DFT results

wurtzite AlN co-doped with Ca (16.7% of cation sites) and Ti (16.7% of cation sites), stress-free, one quasi-random Al32Ca8Ti8N48 cell, uniform polarization reversal through the layered hexagonal structure by LDA (remark: not checked against measurements) -> activation barrier for ferroelectric switching 120.6 meV per formula unit, energy difference between the reversed and initial states at fixed dopant positions -5.8 meV per formula unit, P_s = ΔP/2 along the c axis 119.0 μC/cm2
wurtzite-type Al₀.₈₃Sc₀.₁₇N with lutetium substituted on 4.17% of the cation sites, stress-free, one quasi-random Al38Sc8Lu2N48 cell, lowest unconstrained path found for polarization reversal in 48 formula units by r2SCAN (remark: not checked against measurements) -> activation barrier for ferroelectric switching 71.7 meV per formula unit
Ce-doped polar orthorhombic ZrO₂ (Pca2₁) with Ce on 6.25% of cation sites, (111) film at +2% biaxial strain, one quasi-random Zr30Ce2O64 cell, uniform polarization reversal with the polar and spacer layers swapping roles by PBEsol (remark: not checked against measurements) -> activation barrier for ferroelectric switching 19.8 meV per formula unit, energy difference between the reversed and initial states at fixed dopant positions 0.0 meV per formula unit, P_s = ΔP/2 along the c axis 46.0 μC/cm2
vacancy-compensated Mg-doped Pca2₁ Hf₀.₅Zr₀.₅O₂, Mg on 3.12% of cation sites and vacancies on 1.56% of O sites, (111) film at -2% biaxial strain, one quasi-random Zr16Hf15MgO63 cell, lowest unconstrained path found for polarization reversal in 32 formula units by PBEsol (remark: not checked against measurements) -> activation barrier for ferroelectric switching 25.2 meV per formula unit
vacancy-compensated Mg-doped Pca2₁ ZrO₂, Mg on 3.12% of cation sites and vacancies on 1.56% of O sites, (111) film at -2% biaxial strain, one quasi-random Zr31MgO63 cell, uniform polarization reversal through the tetragonal structure by r2SCAN (remark: not checked against measurements; probably an upper bound) -> activation barrier for ferroelectric switching 25.5 meV per formula unit
wurtzite GaN with La on 8.33% of the cation sites, (0001) film at -3% biaxial strain, one quasi-random Ga44La4N48 cell, uniform polarization reversal through the layered hexagonal structure by LDA (remark: not checked against measurements) -> activation barrier for ferroelectric switching 561.6 meV per formula unit, energy difference between the reversed and initial states at fixed dopant positions 0.6 meV per formula unit, P_s = ΔP/2 along the c axis 142.5 μC/cm2
polar o-ZrO₂ co-doped on the cation sublattice with Sc (3.12%) and Ta (3.12%), stress-free, one quasi-random Zr30ScTaO64 cell, uniform polarization reversal with oxygen crossing the cation planes, through Pbcm by r2SCAN (remark: not checked against measurements) -> activation barrier for ferroelectric switching 142.7 meV per formula unit, energy difference between the reversed and initial states at fixed dopant positions -0.3 meV per formula unit, P_s = ΔP/2 along the c axis 68.3 μC/cm2
wurtzite AlN co-doped with Zn (4.17% of cation sites) and Zr (4.17% of cation sites), stress-free, one quasi-random Al44Zn2Zr2N48 cell, uniform polarization reversal through the layered hexagonal structure by r2SCAN+rVV10 (remark: not checked against measurements) -> activation barrier for ferroelectric switching 208.8 meV per formula unit, energy difference between the reversed and initial states at fixed dopant positions 2.8 meV per formula unit, P_s = ΔP/2 along the c axis 131.1 μC/cm2
wurtzite-type Al₀.₇₅Sc₀.₂₅N with gadolinium substituted on 2.08% of the cation sites, stress-free, one quasi-random Al35Sc12GdN48 cell, lowest unconstrained path found for polarization reversal in 48 formula units by r2SCAN+rVV10 (remark: not checked against measurements) -> activation barrier for ferroelectric switching 74.8 meV per formula unit
vacancy-compensated Ba-doped Pca2₁ HfO₂, Ba on 3.12% of cation sites and vacancies on 1.56% of O sites, (111) film at +3% biaxial strain, one quasi-random Hf31BaO63 cell, lowest unconstrained path found for polarization reversal in 32 formula units by r2SCAN (remark: not checked against measurements; the path passes a structure below both polar states) -> activation barrier for ferroelectric switching 16.6 meV per formula unit
ZrO₂:(Sc,F) in the polar Pca2₁ phase, 12.5% cation-site Sc and 6.25% anion-site F, stress-free, one quasi-random Zr28Sc4O60F4 cell, lowest unconstrained path found for polarization reversal in 32 formula units by r2SCAN (remark: not checked against measurements) -> activation barrier for ferroelectric switching 48.3 meV per formula unit
wurtzite ZnO with 25% Mg on the cation sublattice, the Mg atoms occupying only every other basal plane, stress-free, Zn36Mg12O48 cell, lowest unconstrained path found for polarization reversal in 48 formula units by r2SCAN+rVV10 (remark: not checked against measurements) -> activation barrier for ferroelectric switching 60.9 meV per formula unit
polar orthorhombic Hf₀.₅Zr₀.₅O₂ whose cation sites are 3.12% Gd and 3.12% Ga, with 1.56% of the O sites vacant to compensate, stress-free, one quasi-random Hf15Zr15GdGaO63 cell, uniform polarization reversal with oxygen crossing the cation planes, through Pbcm by LDA (remark: not checked against measurements) -> activation barrier for ferroelectric switching 132.1 meV per formula unit, energy difference between the reversed and initial states at fixed dopant positions 5.7 meV per formula unit, P_s = ΔP/2 along the c axis 67.7 μC/cm2
polar orthorhombic (Pca21) ZrO2 with Gd on 6.25% of the cation sites, Ti on 3.12% of the cation sites and compensating vacancies on 1.56% of the O sites, stress-free, one quasi-random Zr29Gd2TiO63 cell, uniform polarization reversal with the polar and spacer layers swapping roles by PBEsol (remark: not checked against measurements) -> activation barrier for ferroelectric switching 19.8 meV per formula unit, energy difference between the reversed and initial states at fixed dopant positions 8.6 meV per formula unit, P_s = ΔP/2 along the c axis 47.4 μC/cm2
polar orthorhombic (space group No. 29) ZrO₂ with Sn on 3.12% of cation sites and uncompensated V_O on 3.12% of the O sublattice, stress-free, one quasi-random Zr31SnO62 cell, uniform polarization reversal with oxygen crossing the cation planes, through Pbcm by PBEsol (remark: not checked against measurements) -> activation barrier for ferroelectric switching 120.6 meV per formula unit, energy difference between the reversed and initial states at fixed dopant positions 14.3 meV per formula unit, P_s = ΔP/2 along the c axis 65.6 μC/cm2
polar orthorhombic HfO₂ whose cation sites are 3.12% Al and 3.12% Sc, with 1.56% of the O sites vacant to compensate, stress-free, one quasi-random Hf30AlScO63 cell, lowest unconstrained path found for polarization reversal in 32 formula units by r2SCAN (remark: not checked against measurements) -> activation barrier for ferroelectric switching 61.2 meV per formula unit